DFT results

Calculations on Fe5N in C2/m with r²SCAN yield a largest local moment of 2.69 μ_B, a saturation magnetisation μ_0M_s of 2.35 T, a magnitude of the spin polarisation P at the Fermi energy of 28 % and a ferromagnetic stabilization energy relative to the lowest competing magnetic order of 161 meV per magnetic atom.
With r2SCAN+rVV10, we obtain for SnMo2O7 in C2/c (remark: the magnetic order is undecided) a largest local moment of 0.07 μ_B, a saturation magnetisation μ_0M_s of 0.02 T, a magnitude of the spin polarisation P at the Fermi energy of 38 % and a ferromagnetic stabilization energy relative to the lowest competing magnetic order of 1 meV per magnetic atom.